First-principles data

We ran HSE06 on Si on Hf's site next to Si on Hf's site in monoclinic HfO2 [P21/c] and found that its binding energy (positive if they attract) (Fermi level at the host's own trapped hole's level) is 0.32 eV, its binding energy (positive if they attract) (Fermi level at mid-gap) is 0.69 eV and its binding energy (positive if they attract) (between neutral defects) is 0.69 eV.